DFT (LDA) run on monoclinic AlGa3N4 in Cm, monoclinic finished: minimum distance from Ga to its nearest neighbors = 1.921 Å, longest Ga–X distance (X = first-shell neighbor) = 1.943 Å
DFT-PBEsol run on monoclinic AlAs4Ga3 in Cm, monoclinic finished: minimum distance from Ga to its nearest neighbors = 2.461 Å, longest Ga–X distance (X = first-shell neighbor) = 2.473 Å
DFT-PBE run on monoclinic AlGaInN3 in Cm, monoclinic finished: minimum distance from Ga to its nearest neighbors = 1.966 Å, longest Ga–X distance (X = first-shell neighbor) = 2.018 Å
DFT (r2SCAN) run on monoclinic Al2Ga3InN6 in Cm, monoclinic finished: minimum distance from Ga to its nearest neighbors = 1.902 Å, longest Ga–X distance (X = first-shell neighbor) = 2.002 Å
DFT-PBE run on monoclinic AlGa3O6 in Cm, monoclinic finished: minimum distance from Ga to its nearest neighbors = 1.855 Å, longest Ga–X distance (X = first-shell neighbor) = 2.098 Å
DFT-PBEsol run on monoclinic InGaO3 in C2/m finished: minimum distance from Ga to its nearest neighbors = 1.830 Å, longest Ga–X distance (X = first-shell neighbor) = 1.874 Å
DFT-PBEsol run on Li2SrGa2 in I4/mmm, +3% biaxial strain in the (001) plane, other dimensions held (remark: doubtful) finished: minimum distance from Ga to its nearest neighbors = 2.423 Å
DFT-PBEsol run on monoclinic Al5As7Ga2 in C2, monoclinic finished: minimum distance from Ga to its nearest neighbors = 2.466 Å, longest Ga–X distance (X = first-shell neighbor) = 2.469 Å
PBE+D3(BJ) run on monoclinic GaNbS4 in P2/m, monoclinic finished: minimum distance from Ga to its nearest neighbors = 2.387 Å, longest Ga–X distance (X = first-shell neighbor) = 2.648 Å
DFT-PBEsol run on monoclinic GaN3ScY in Cm, monoclinic finished: minimum distance from Ga to its nearest neighbors = 2.005 Å, longest Ga–X distance (X = first-shell neighbor) = 2.465 Å
DFT-PBEsol run on GaAlP2 in Cm finished: minimum distance from Ga to its nearest neighbors = 2.357 Å, longest Ga–X distance (X = first-shell neighbor) = 2.361 Å
DFT-PBEsol run on monoclinic AlGa5P6 in Cm, monoclinic finished: minimum distance from Ga to its nearest neighbors = 2.354 Å, longest Ga–X distance (X = first-shell neighbor) = 2.357 Å
DFT-PBEsol run on monoclinic Ga3N8V3 in Pm, monoclinic finished: minimum distance from Ga to its nearest neighbors = 1.890 Å, longest Ga–X distance (X = first-shell neighbor) = 1.990 Å
DFT-PBE run on monoclinic AlGaIn3Sb5 in Cm, monoclinic finished: minimum distance from Ga to its nearest neighbors = 2.697 Å, longest Ga–X distance (X = first-shell neighbor) = 2.734 Å
DFT-PBEsol run on monoclinic Al3As6Ga2In in Cm, monoclinic finished: minimum distance from Ga to its nearest neighbors = 2.457 Å, longest Ga–X distance (X = first-shell neighbor) = 2.493 Å
DFT-PBE run on monoclinic B3Ga4P7 in Cm, monoclinic finished: minimum distance from Ga to its nearest neighbors = 2.287 Å, longest Ga–X distance (X = first-shell neighbor) = 2.395 Å
DFT-PBEsol run on CdAlGaS4 in I-4, -3% biaxial strain in the (110) plane, other dimensions held (remark: doubtful) finished: minimum distance from Ga to its nearest neighbors = 2.280 Å, longest Ga–X distance (X = first-shell neighbor) = 2.289 Å
DFT-PBEsol run on monoclinic As3Ga5InP3 in Pm, monoclinic finished: minimum distance from Ga to its nearest neighbors = 2.326 Å, longest Ga–X distance (X = first-shell neighbor) = 2.476 Å
DFT-PBEsol run on monoclinic AlGaSb2 in Cm, monoclinic finished: minimum distance from Ga to its nearest neighbors = 2.647 Å, longest Ga–X distance (X = first-shell neighbor) = 2.653 Å
DFT-PBE run on monoclinic Ga5In3Sb8 in Pm, monoclinic finished: minimum distance from Ga to its nearest neighbors = 2.669 Å, longest Ga–X distance (X = first-shell neighbor) = 2.760 Å
DFT-PBE run on monoclinic AlGaN3Y in Cm, monoclinic finished: minimum distance from Ga to its nearest neighbors = 1.944 Å, longest Ga–X distance (X = first-shell neighbor) = 2.008 Å
DFT-PBE run on monoclinic AlGa2InO6 in Cm, monoclinic finished: minimum distance from Ga to its nearest neighbors = 1.846 Å, longest Ga–X distance (X = first-shell neighbor) = 1.907 Å
DFT-PBEsol run on monoclinic As2Ga5In2Sb5 in Cm, monoclinic finished: minimum distance from Ga to its nearest neighbors = 2.473 Å, longest Ga–X distance (X = first-shell neighbor) = 2.666 Å
DFT-PBE run on beta-gallium oxide in C2/m, monoclinic finished: minimum distance from Ga to its nearest neighbors = 1.860 Å, longest Ga–X distance (X = first-shell neighbor) = 2.111 Å